Computed values

hybrid DFT (HSE06) run on hydrogen interstitial near the heterointerface of an amorphous La2O3 film on amorphous SiO2, amorphous SiO2 layer, 4.2 Å away from interface 1, bonded to 1 oxygen when the charge is +1 and to 1 silicon when it is -1 (remark: one site in one model; a metastable level; its depth differs with its charge; this method missed its lab check) finished: transition level above valence band of amorphous La2O3 (0/-1) = 1.99 eV, transition level below conduction band of amorphous La2O3 (0/-1) = 2.74 eV, transition level above valence band of amorphous SiO2 (0/-1) = 4.00 eV, transition level below conduction band of amorphous SiO2 (0/-1) = 3.47 eV